monoclinic Li2MgAs2 (space group Cm)
functional: r2SCAN+rVV10
magnetic moment: 0.00 μB per atom

monoclinic Ca5Bi6NiO12Cl6 (space group Pm)
functional: r2SCAN meta-GGA
rigidity modulus: 20 GPa
Young's modulus: 50 GPa

monoclinic NiSc2Se5 (space group P2_1/m)
functional: r2SCAN+rVV10
formation enthalpy: -1.30 eV per atom

Y2MnAl3 (space group R-3m)
functional: r2SCAN meta-GGA
formation enthalpy: -0.51 eV per atom

Mn2Os2O7 (space group I4122)
functional: r2SCAN+U
magnetic moment: 0.00 μB per atom

Ga2MoSe6 (space group P63/mmc)
functional: r2SCAN+rVV10
formation enthalpy: -0.43 eV per atom

trigonal MgHfAl (space group P3)
functional: r2SCAN meta-GGA
remark: the magnetic order is undecided
largest atomic magnetic moment: 0.21 Bohr magnetons
magnetic polarization J: 0.01 T
absolute value of the spin polarization at EF: 3 %

triclinic ZnSbF6 (space group P-1), without spin polarization
functional: r2SCAN+U+rVV10
ρ: 4.77 g cm⁻³